DFT results

hybrid DFT (HSE06) gives the (110) face of ordered Hf0.5Zr1.5Au [P4mm] (9.2 Å film) an E_vac − EF of 3.85 eV.
hybrid DFT (HSE06) gives a (110) thin film of RuTaZr (about 11 Å thick, with Fe for the outermost Ru) an E_vac − EF of 4.00 eV.
DFT (LDA) predicts that the (10-10) face of delafossite GaCuO2 (6.9 Å film) has an E_vac − EF of 5.98 eV.
hybrid DFT (HSE06) gives the (001) face of bct Sn [I4/mmm] (6.7 Å film) (remark: doubtful) an E_vac − EF of 4.01 eV. In the lab, Sn (I41/amd) shows a work function of 4.37 eV.
DFT (PBEsol) gives a Zn(Au) center in a sheet of ordered AuBr0.5I0.5 (12.5% Zn) (remark: doubtful) an E_vac − EF of 4.28 eV.
DFT (PBEsol) predicts that the (100) face of RhIr2Fe [I-4m2] (7.5 Å film) has an E_vac − EF of 5.15 eV.
HISS gives a Ni(Pd) center (10-fold site) in a sheet of SnPd5Se2 (1 in 20) (remark: doubtful) an E_vac − EF of 5.46 eV.
DFT (r2SCAN) gives the (001) face of CoMoGe [Pnma] (13.9 Å film) an E_vac − EF of 4.43 eV.
DFT (PBEsol) predicts that a (001) thin film of IrLaGe2 (about 9 Å thick, with Pt for the outermost Ir) has an E_vac − EF of 3.99 eV.
DFT (r2SCAN) gives the (0001) face of PuCl3 [P63/m] (8.3 Å film) (remark: doubtful) an E_vac − EF of 5.17 eV.
hybrid DFT (HSE06) gives the (100) face of Mo2WTa3 [Cmmm] (6.9 Å film) an E_vac − EF of 4.92 eV.
DFT (PBEsol) gives the (110) surface of Ca4Mg5Sc [P4/mmm] (5.4 Å film) an E_vac − EF of 3.11 eV.
HISS predicts that the (110) face of Ni2Zr2GeSb [I-42d] (4.2 Å film) has an E_vac − EF of 3.84 eV.
MGGAC gives the (001) face of NbZr4C4 [I4/m] (9.3 Å film) an E_vac − EF of 3.38 eV.
HISS predicts that the (100) surface of Sc3Cu [Pnma] (9.2 Å film) has an E_vac − EF of 2.74 eV.
DFT (r2SCAN) gives the (10-11) face of Cu3Ag2 [R-3m] (9.4 Å film) an E_vac − EF of 4.27 eV.
DFT (r2SCAN) predicts that the (10-11) face of Cu2Co3 [R-3m] (6.4 Å film) has an E_vac − EF of 4.52 eV.
hybrid DFT (HSE06) gives the (001) surface of CoSe2 [Fd-3m] (4.8 Å film) an E_vac − EF of 5.13 eV.
DFT (PBEsol) gives the (110) face of Pt4Rh [I4/m] (8.7 Å film) an E_vac − EF of 5.39 eV.
hybrid DFT (HSE06) predicts that the (110) surface of Ti4Nb4Ir [I4/mmm] (13.6 Å film) has an E_vac − EF of 4.88 eV.
DFT (PBEsol) gives the (010) face of PdSc [Cmcm] (9.8 Å film) an E_vac − EF of 3.47 eV.
hybrid DFT (HSE06) gives the (100) face of BiLaTe [Pnma] (8.0 Å film) an E_vac − EF of 4.38 eV.
r2SCAN+D3(BJ) predicts that the (100) face of Al2ZnW [I-4m2] (3.7 Å film) has an E_vac − EF of 4.03 eV.
hybrid DFT (HSE06) predicts that the (11-20) face of Pd2LaBaP2 [P-3m1] (6.3 Å film) has an E_vac − EF of 3.46 eV.
DFT (r2SCAN) gives a (10-11) thin film of SnFe3Ge (about 8 Å thick (on the ordered crystal's own axes), with Os for the outermost Fe) an E_vac − EF of 4.71 eV.
MS1 gives the (100) surface of V3Si2 [P4/mbm] (12.6 Å film) an E_vac − EF of 4.42 eV.
DFT (LDA) gives the (11-20) face of AlNiPdHf [P-6m2] (10.4 Å film) an E_vac − EF of 4.64 eV.
hybrid DFT (HSE06) gives the (100) face of Pt8Ti [I4/mmm] (4.1 Å film) an E_vac − EF of 5.30 eV.
DFT (LDA) gives the (11-20) face of WCoP2 [P63/mmc] (6.5 Å film) an E_vac − EF of 5.06 eV.
DFT (PBEsol) gives the (101) face of Ni4Ir [I4/m] (9.0 Å film) an E_vac − EF of 4.92 eV.
DFT (LDA) gives the (11-20) face of In3AgLa2 [P3m1] (4.9 Å film) an E_vac − EF of 3.91 eV.
DFT (r2SCAN) gives a (110) thin film of CuCo2Ti3 (about 8 Å thick, with Ru for the outermost Co) an E_vac − EF of 4.30 eV.